PBE+D3(BJ) run on NbPtSe4 (P2/m) finished: formation energy per atom = -0.44 eV/atom
MACE-MPA-0 (machine-learned potential) run on V₆PtSi (Pm3̄, no. 200) finished: formation energy per atom = -0.43 eV/atom
LDA run on SrSn₂O₃ (P4/nmm, no. 129) (remark: doubtful: it includes the strain energy of another functional's geometry) finished: formation energy per atom = -1.81 eV/atom
optB88-vdW run on SbB₅P₆ (Amm2, no. 38) (remark: doubtful: it includes the strain energy of another functional's geometry) finished: formation energy per atom = 0.39 eV/atom
PW91 run on ordered Hf₀.₅Zr₀.₅O₂ (Cmmm, no. 65) (remark: doubtful: it includes the strain energy of another functional's geometry) finished: formation energy per atom = -3.57 eV/atom
r²SCAN+D3(BJ) run on Cd₅SSe₂Te₂ (R3m, no. 160) finished: formation energy per atom = -0.64 eV/atom
PET-OMat-S (machine-learned potential) run on GeSi₅C₆ (P3m1, no. 156) finished: formation energy per atom = -0.15 eV/atom
PBE+D3(BJ) run on CuGaCl4 (C2/m) finished: formation energy per atom = -0.88 eV/atom